First-principles data

ScInN2 [I41/amd] was studied in GGA-PBEsol, where its reciprocal of the direction-averaged inverse hole effective mass equals 0.561 mₑ, its VRH shear modulus G equals 114.4 GPa, its Hill-averaged Young's modulus equals 286.9 GPa, its elastic constant C11 equals 309.9 GPa and its elastic constant C12 equals 125.2 GPa.
Mg3HgS4 [P-43m] (+1% biaxial strain in the (110) plane) was studied in vdW-DF-cx, where its E_strain equals 1.278 meV/atom and its mean in-plane stress σ∥ (positive = tensile) equals 0.876 GPa.
Within HSE06+D3(BJ), BiPTe2Br2 [Pm, No. 6] is found to have a volume per atom of 29.6 A^3/atom.
Within GGA-PBEsol, La2RuLi3 [R-3m, No. 166] (fixed La2RuZn3 cell) is found to have a ρ × λ parallel to the c axis of 18.02 10⁻¹⁶ Ω m².